Calculations on ScGaIn2O6 (space group P-6m2, no. 187) ((1+1) SL) with SevenNet-l3i5+D3(BJ) (machine-learned potential) yield a volume of 12.4 Å^3/atom.
With PET-MAD-S 1.6 (machine-learned potential), we obtain for ordered Sn0.5Si0.25Ge0.25C (space group P-4m2, no. 115) ((1+1) SL) a volume of 13.5 Å^3/atom.
With r²SCAN, we obtain for ZrTaW (space group Imma, no. 74) a D(E) averaged from about 0.4 eV below to about 0.4 eV above EF of 0.692 states/eV per atom.
Calculations on a sheet of BiSbS3 (two layers, parallel, S over Bi) with PBE+D3(BJ) yield a lattice constant a of 3.937 Å, a mean nearest-neighbour (NN) spacing of 2.733 Å, a thickness between the outermost atoms of 15.92 Å and a center-to-center interlayer distance of 9.358 Å.